DFT results

Compound & Space group & Case & Functional & Remark & Calculated VBM–CBM gap [eV] \\
\hline
rhombohedral potassium azide (KN3) & R-3m & - & QSGW & - & 8.06 \\
tetragonal Cu2 Ta1 & I4/mmm & - & r²SCAN & - & 0.00 \\
tetragonal Se4 Tl2 Zn1 & I-42m & - & HSE06 & - & 0.79 \\
orthorhombic Ca1 Mg2 S1 Se2 & Imm2 & - & LDA & - & 2.29 \\
cubic germanium(IV) fluoride (GeF4) & I-43m & - & HSE06+D3 & - & 8.16 \\
monoclinic B2 Br5 Cl1 & Pm & under 8 GPa & vdW-DF & - & 2.99 \\
tetragonal Cd1 Hg1 S2 & P-4m2 & under 2 GPa & LDA (VWN) & doubtful: the gap is so narrow that the bands may be crossed or inverted & 0.05 \\
tetragonal Ge1 Mg2 P4 Sn1 & I-4 & - & revPBE0 & - & 2.99 \\
tetragonal Cu1 Pt1 W1 & P4/nmm & -2% (110) biaxial strain & HSE06 & - & 0.00 \\
tetragonal Eu1 F1 Li1 S1 & P4/nmm & - & HSE06 & - & 2.55 \\
orthorhombic Ag1 S1 Sb1 Se2 & Cmc21 & - & HSE06 & - & 0.19 \\
HfTaVC2 & C2 & - & HISS+SOC & - & 0.00 \\